First-principles data

| Crystal | Case | Theory | Remark | Result |
|---|---|---|---|---|
| polar orthorhombic HfO₂ (space group Pca2_1) with 6.25% of the cations replaced by La and 6.25% by Ta | (001) film at +2% biaxial strain, one quasi-random Hf28La2Ta2O64 cell, uniform polarization reversal through the tetragonal structure | r²SCAN+rVV10 | not checked against measurements; the path passes a structure below both polar states; the tetragonal structure is no minimum here, so the path may pass by others | ferroelectric switching barrier 38.6 meV per formula unit |
| vacancy-compensated, anion-doped Pca2₁ HfO₂ with N on 3.12% of anion sites and 1.56% of O sites empty | (111) film at +2% biaxial strain, Hf32O61N2 cell, lowest unconstrained path found for polarization reversal in 32 formula units | HSE06 on r²SCAN+rVV10 geometries | not checked against measurements | ferroelectric switching barrier 35.3 meV per formula unit |
| Y-substituted polar orthorhombic HfO₂ with Y on 6.25% of cation sites and 1.56% of the O sites vacant to compensate it | (111) film at +1% biaxial strain, one quasi-random Hf30Y2O63 cell, uniform polarization reversal through the tetragonal structure | r2SCAN | not checked against measurements; the tetragonal structure is distorted | ferroelectric switching barrier 69.5 meV per formula unit; energy offset of the reversed-polarization state from the starting state, without dopant migration 15.6 meV per formula unit; switched charge density along c divided by two (Ps) 45.0 μC/cm² |
| polar orthorhombic (space group No. 29) Hf₀.₅Zr₀.₅O₂ co-substituted with La (3.12% of cation sites) and Gd (3.12% of cation sites) plus compensating O-site vacancies (1.56% of O sites) | stress-free, one quasi-random Hf15Zr15LaGdO63 cell, lowest unconstrained path found for polarization reversal in 32 formula units | r2SCAN | not checked against measurements | ferroelectric switching barrier 39.8 meV per formula unit |
| Ba-substituted polar orthorhombic Hf₀.₅Zr₀.₅O₂ with Ba on 3.12% of cation sites and 1.56% of the O sites vacant to compensate it | (001) film at -1% biaxial strain, one quasi-random Zr16Hf15BaO63 cell, uniform polarization reversal with oxygen crossing the cation planes, through Pbcm | LDA | not checked against measurements | ferroelectric switching barrier 136.7 meV per formula unit; energy offset of the reversed-polarization state from the starting state, without dopant migration 0.4 meV per formula unit; switched charge density along c divided by two (Ps) 63.4 μC/cm² |
| polar orthorhombic Hf₀.₅Zr₀.₅O₂ (space group Pca2_1) with 6.25% of the cations replaced by La and 3.12% of the anions replaced by H | stress-free, one quasi-random Hf15Zr15La2O62H2 cell, uniform polarization reversal with the polar and spacer layers swapping roles | r²SCAN+rVV10 | not checked against measurements; the band's highest image may be no saddle; another path to the same state is lower | ferroelectric switching barrier 93.7 meV per formula unit |
| Li-V co-doped wurtzite AlN with 8.33% Li and 8.33% V on the cation sites | stress-free, one quasi-random Al40Li4V4N48 cell, uniform polarization reversal through the layered hexagonal structure | LDA | not checked against measurements; a structure has almost no gap, so the k-mesh may be too coarse | ferroelectric switching barrier 53.6 meV per formula unit; energy offset of the reversed-polarization state from the starting state, without dopant migration -7.9 meV per formula unit |
| polar orthorhombic (Pca21) ZrO2 with Zn on 3.12% of the cation sites and W on 3.12% of the cation sites | stress-free, one quasi-random Zr30ZnWO64 cell, uniform polarization reversal with oxygen crossing the cation planes, through Pbcm | LDA | not checked against measurements | ferroelectric switching barrier 127.7 meV per formula unit; energy offset of the reversed-polarization state from the starting state, without dopant migration -0.8 meV per formula unit; switched charge density along c divided by two (Ps) 67.3 μC/cm² |